B2 MnNi (space group Pm-3m) by DFT-r2SCAN → largest atomic moment 3.78 μB, magnetisation 2.25 T, size of the spin polarisation at Fermi level 39 %, lead of parallel spins over the best other order 139 meV per magnetic atom
Hf2TaGaC2 (space group P-3m1) by DFT-r2SCAN → net moment 0.0 μB per atom
Zn19Zr19NbN40 (space group Cm), interstitial H by DFT-r2SCAN → binding energy of one added H atom 2.17 eV, volume that one added H atom takes up 0.5 Å³, change of the cell's net moment with one H atom added 0.00 μB
ordered Rb0.5K0.5YTiSnO6 (space group P21) by DFT-HSE06 → calculated band gap 4.0 eV